Calculated properties

- free-standing (001) slab of polar orthorhombic (Pca21) ZrO2 with 6 cation layers, polar axis c, 1×2 cell, with 2 × (OH⁻ added on the positive face and H⁺ added on the negative face), doped with 1 Y for Zr and 1 interstitial H per 53 Å² cell, dopants in the outermost cation layer at the polarization's negative face: r2SCAN on r2SCAN+rVV10 geometries (remark: the same calculation in r2SCAN+rVV10 missed its lab check) segregation energy from the film's middle (negative if favorable) -1.310 eV per Y